{"formula": "SrAgIn6", "sg": "P4/mmm", "xc": "r2SCAN", "width of hyperbolic range [eV]": 0.00, "mean interband ε2 from 800 to 2500 nm": 41}
{"formula": "La4AsN2Te2", "sg": "C2/m", "xc": "r²SCAN+rVV10", "shear modulus [GPa]": 27.9, "Young's modulus [GPa]": 71.2, "Poisson ratio": 0.28, "density [g/cm³]": 6.17, "hydrostatic bulk modulus [GPa]": 53.2, "universal anisotropy index": 0.20}
{"formula": "Ca2Pd5Ga2Al", "sg": "P4/mbm", "xc": "r2SCAN", "mean Bader charge (Ca) [e]": 1.38, "mean Bader charge (Pd) [e]": -0.96, "mean Bader charge (Ga) [e]": 0.26, "mean Bader charge (Al) [e]": 1.54}
{"formula": "K3Ta2AsSe11", "sg": "Cc", "xc": "r²SCAN+rVV10", "field gradient Vzz (As) [×10²¹ V/m²]": -17.1, "field gradient's asymmetry (As)": 0.57, "quadrupole coupling size (As) [MHz]": 128, "highest NQR line (As) [MHz]": 67.6}
{"formula": "C13H18ClNO", "sg": "P-1", "xc": "r²SCAN+SOC", "valence spin splitting [meV]": 0.00, "valence spin splitting coefficient α [eV Å]": 0.00, "conduction spin splitting [meV]": 0.00, "conduction spin splitting coefficient α [eV Å]": 0.00}
{"formula": "Cr5B6", "sg": "Cmmm", "xc": "r2SCAN", "states at the Fermi level per eV per atom of its element (Cr 3d)": 0.95, "states at the Fermi level per eV per atom of its element (B 2p)": 0.075}
{"formula": "Mn6C2N", "sg": "P-31m", "xc": "r2SCAN", "reflectance (450 nm) [%]": 49, "reflectance (550 nm) [%]": 50, "reflectance (633 nm) [%]": 54, "reflectance (650 nm) [%]": 54}
{"formula": "Fr3Ca2Cl7", "sg": "I4/mmm", "xc": "r²SCAN+rVV10", "distance to the next valence band [eV]": 0.00}
{"formula": "HfNbSb", "sg": "I4/mmm", "xc": "r2SCAN", "energy of formation [eV/atom]": -0.49}
{"formula": "NbPdAs2", "sg": "Pnma", "xc": "r2SCAN", "interband ε2 (0.5 eV)": 42, "interband ε2 (0.75 eV)": 38, "interband ε2 (1 eV)": 37, "interband ε2 (1.25 eV)": 34, "interband ε2 (1.5 eV)": 27, "interband ε2 (2 eV)": 18}
{"formula": "Ba2YZrO6", "sg": "C2/m", "xc": "HSE06", "sizes of the largest moments within atomic spheres (O) [μB]": 0.25}
{"formula": "Rb5Te2Cl2", "sg": "Cmce", "xc": "r²SCAN+rVV10", "energy above hull [meV/atom]": 73, "cohesive energy [eV/atom]": 2.89, "density [g/cm³]": 3.54, "formation energy with spin-orbit coupling [eV/atom]": -1.577}
{"formula": "Sc4IrGa3", "sg": "Pmm2", "xc": "r2SCAN", "permittivity at 633 nm (ε1)": -3.2, "permittivity at 633 nm (ε2)": 16}
{"formula": "InVF6", "sg": "P-31c", "xc": "r²SCAN+U", "magnetisation [T]": 0.22}
{"formula": "CuPdS2", "sg": "Pmna", "xc": "r2SCAN", "elastic constant (C44) [GPa]": 52.8, "elastic constant (C55) [GPa]": 5.1, "elastic constant (C66) [GPa]": 3.4}
{"formula": "La3Pt2AuIn3", "sg": "P-62m", "xc": "r2SCAN", "width of hyperbolic range [eV]": 0.00, "mean interband ε2 from 800 to 2500 nm": 28}